We ran EAM (force field) on rhombohedral PtCo3Ni (R3m) and found that its bulk modulus is 182 GPa.